First-principles data

At the HISS level, O-deficient site (V_O) with added N close to the a-Al₂O₃/a-InGaZnO₄ interface (2.0 Å into the amorphous Al2O3 from interface 2) (remark: one site in one model; a lower structure may be missing; the passivant doesn't stay bonded at the defect; includes a wider rearrangement of the stack; an unsure charge correction; its depth differs with its charge; not checked against measurements) shows a passivation reaction energy (negative if exothermic) exchanging atoms with N2 molecules (Fermi level at mid-gap of amorphous InGaZnO4) of 2.96 eV and a passivation reaction energy (negative if exothermic) from NH3, releasing 3/2 H2 (Fermi level at mid-gap of amorphous InGaZnO4) of 4.18 eV.